With r²SCAN, we obtain for Zn11FeLa in No. 12 a formation energy from the elements of -0.17 eV atom⁻¹.
Calculations on Bi4Y5As in No. 139 with r2SCAN+rVV10 yield a bulk modulus of 63 GPa.
Calculations on InTiHfC in No. 187 with r²SCAN yield a closest Ti–C contact distance of 2.15 Å, a closest Hf–C contact distance of 2.24 Å, a closest Ti–In contact distance of 3.04 Å and a closest Hf–In contact distance of 3.13 Å.
Calculations on C15H22O in P21 with r2SCAN+rVV10 yield a bulk modulus of 12 GPa.
Calculations on CdPd2Pr2 in No. 127 with r²SCAN yield a plasma frequency ωp of 3.62 eV, a root-mean-square Fermi velocity of 4.37 ×10⁵ m/s, a ρ·λ of 17.7 ×10⁻¹⁶ Ω m², a lowest Drude plasma frequency of 3.59 eV, a maximum Drude plasma frequency of 3.67 eV and an electrical resistivity times electron mean free path (ρ·λ) for transport along the best axis of 15.6 ×10⁻¹⁶ Ω m².
With r2SCAN+rVV10 shifted to the HSE06 gap, we obtain for C9H16O5Si2 in No. 15 a static index of refraction (electronic only) of 1.60, a high-frequency dielectric constant of 2.55, a RI at 589 nm of 1.61, a double refraction at long wavelengths of 0.050, a birefringence Δn at 589 nm of 0.053 and a constringence of 69.
Calculations on Cu6PdNi in No. 123 with r²SCAN yield an elastic tensor component C11 of 212 GPa, an elastic tensor component C12 of 155 GPa, an elastic tensor component C13 of 155 GPa, an elastic tensor component C33 of 208 GPa, an elastic tensor component C44 of 83.4 GPa and an elastic tensor component C66 of 87.0 GPa.
With r2SCAN+rVV10, we obtain for InZr4Te8 in R-3m an absorptive part ε2 of the interband dielectric function averaged from 800 to 2500 nm of 13.
With r2SCAN+rVV10, we obtain for Y2SrSe3 in No. 164 (remark: metallic, and in good metals electrons carry most of the heat) an electronic part of the thermal conductivity (WF law, r2SCAN, 300 K) of 9.9 W/(m·K), a B/G of 2.04, a longitudinal speed of sound of 4.61 km s⁻¹, a transverse sound velocity of 2.51 km s⁻¹, a mean sound speed of 2.80 km s⁻¹, a TD of 283 K and an amorphous limit of the lattice thermal conductivity of 0.62 W/(m·K).
Calculations on C14H12CoN4O2 in C2/c with r2SCAN+rVV10 yield an O quadrupolar coupling magnitude of 5.95 MHz and a maximum oxygen nuclear quadrupole resonance (NQR) frequency of 1.78 MHz.
Calculations on VCs2I2Br4 in No. 139 with r2SCAN+U+rVV10 yield a formation energy from the elements of -1.31 eV atom⁻¹.
Calculations on Fr2CuCr4O14·2H2O in No. 2 with r2SCAN+U yield an average atomic basin volume of francium from Bader analysis of 39.1 Å³, an average atomic basin volume of copper from Bader analysis of 9.5 Å³, an average atomic basin volume of chromium from Bader analysis of 7.3 Å³, an average atomic basin volume of oxygen from Bader analysis of 17.2 Å³ and an average atomic basin volume of hydrogen from Bader analysis of 1.7 Å³.
Calculations on Al2InAuBa in No. 107 with r²SCAN yield a plasma frequency ωp of 5.03 eV, a root-mean-square Fermi velocity of 7.94 ×10⁵ m/s, a ρ·λ of 15.7 ×10⁻¹⁶ Ω m², a lowest Drude plasma frequency of 4.27 eV, a maximum Drude plasma frequency of 5.37 eV and an electrical resistivity times electron mean free path (ρ·λ) for transport along the best axis of 13.5 ×10⁻¹⁶ Ω m².
With r²SCAN, we obtain for Pd4Ba3As4 in No. 47 a formation energy from the elements of -0.98 eV atom⁻¹.
With r²SCAN, we obtain for Ru4CuGa5 in P4/mmm an absorptive part ε2 of the interband dielectric function averaged from 800 to 2500 nm of 23.
Calculations on RhNb5 in No. 65 with r²SCAN yield a plasma frequency ωp of 5.34 eV, a root-mean-square Fermi velocity of 5.44 ×10⁵ m/s, a ρ·λ of 10.2 ×10⁻¹⁶ Ω m², a lowest Drude plasma frequency of 4.42 eV, a maximum Drude plasma frequency of 5.98 eV and an electrical resistivity times electron mean free path (ρ·λ) for transport along the best axis of 8.23 ×10⁻¹⁶ Ω m².
Calculations on Ag6IrBa12 in No. 148 with r²SCAN yield an Ag-site Vzz of 5.33 ×10²¹ V/m² and an electric field gradient asymmetry η at the silver nucleus of 0.62.
Calculations on Pb5V3O12Cl in P63/m with r²SCAN yield an average atomic basin volume of lead from Bader analysis of 21.4 Å³, an average atomic basin volume of vanadium from Bader analysis of 7.6 Å³, an average atomic basin volume of oxygen from Bader analysis of 15.5 Å³ and an average atomic basin volume of chlorine from Bader analysis of 27.4 Å³.
Calculations on AlH4 in No. 162 with r2SCAN+rVV10 yield a m*_DOS (electrons) of 1.3 m_0, a Nc at 300 K of 3.8e+19 cm^-3, a ΔE to next CB of 1.58 eV, an effective mass of a hole (m*h) of 3.3 m_0, a hole density-of-states effective mass of 14 m_0 and a valence-band effective DOS at 300 K of 1.4e+21 cm^-3.
With r2SCAN+rVV10, we obtain for NiSe2Br in C2/m a DOS at the Fermi level of 0.41 per eV per atom.
With r²SCAN, we obtain for Mo2VSi6 in No. 21 a Mo quadrupolar coupling magnitude of 1.84 MHz and a maximum molybdenum nuclear quadrupole resonance (NQR) frequency of 0.548 MHz.
Calculations on ZnPdHo in No. 189 with r²SCAN yield a ⟨q_Bader⟩(Ho) of 1.57 e, a ⟨q_Bader⟩(Pd) of -1.39 e and a ⟨q_Bader⟩(Zn) of -0.19 e.
With r2SCAN+rVV10, we obtain for AgCs4IBr2 in No. 10 an electron effective mass at 4° from [101] of 0.54 m_0, an electron effective mass along b of 0.61 m_0 and an electron effective mass at 4° from [10−1] of 1.6 m_0.
With r²SCAN, we obtain for Ru5TaHf4 in No. 123 a Hf 5d PDOS per atom integrated over occupied states of 2.9, a Hf 5d-band center vs. EF (occupied states) of -3.35 eV, a Ta 5d PDOS per atom integrated over occupied states of 3.7, a Ta 5d-band center vs. EF (occupied states) of -3.76 eV, a Ru 4d PDOS per atom integrated over occupied states of 7.3 and a Ru 4d-band center vs. EF (occupied states) of -3.27 eV.